DFT results

Calculations on orthorhombic Zr3TiFe4H4 (space group Fmm2) with r2SCAN+rVV10 (remark: doubtful) yield a spin polarization near EF of 10.83 % and a largest local spin magnetic moment μ_spin of 1.673 μB.
Calculations on tetragonal MnCu3Al4 (110) (space group P4/mmm) (t_film = 10.3 Å) with PBEsol yield a spin polarization near EF of -14.19 % and a largest local spin magnetic moment μ_spin of 2.829 μB.